Computed values

HSE06 ΔSCF on r2SCAN+rVV10 geometries run on bare α-Al2O3(0001), surface Al atom (bonded to 3 O, and to Cl of the adsorbate; 0.4 Å above the adsorbate-free surface's top heavy atom; one of 3 alike) beside intact adsorbed ZrCl4, coverage 0.73 per nm² (remark: its lab check passed, but had no case like this; its calibration, in a metal, may not carry over) finished: Al 2p3/2 XPS peak position on a binding-energy scale zeroed at the adsorbate-free surface's vacuum level and calibrated with one measured line = 79.04 eV